We ran optB88-vdW on rev-vdW-DF2 geometries on an ordered monolayer of the amine C8H19N (R-NH2 → RNH2*, R = octyl) on bare TiC(100) (3.57 molecules per nm², 1 per cell) (remark: not checked against measurements; noisy by about 0.05 eV) and found that its work function of the surface without the monolayer is 4.70 eV.
We ran DFT-PBEsol on AlAs (F-43m) (under uniaxial tension along [210], all other stress components relaxed) (remark: not checked against measurements) and found that its critical engineering strain ε_c at peak tensile stress is 21 %.
When Br bound to the Al vacancy in Al3Ti (I4/mmm) (energetically preferred Al site, Br adjacent to 4 Ti and 8 Al, includes forming the vacancy, bromine uptake from HBr giving off H2, removed atom going to pure aluminum) is calculated with DFT-r2SCAN (remark: not checked against measurements), the solution energy without ZPE correction is 2.52 eV and the heat of solution with zero-point correction is 2.52 eV.
We ran DFT-r2SCAN on a Ga atom (bonded to 4 O; 3.86 Å from the defect) at interstitial H (charge -1; as a hydroxyl; nearest metals Ga at 2.2 Å, Ga at 2.3 Å, In at 2.7 Å, Ga at 3.3 Å and Ga at 3.6 Å) in amorphous ternary oxide containing indium and gallium in a mole ratio of 1 to 5 (remark: such values missed their lab check; a learned potential made the glass; the structure isn't a minimum in HSE06; it may ionize in a larger cell; metals trap two of the electrons, and in HSE06 such forms are almost never as stable as charge +1) and found that its ⁷¹Ga quadrupole coupling C_Q (eQV_zz/h) is 14.2 MHz and its quadrupolar asymmetry is 0.40.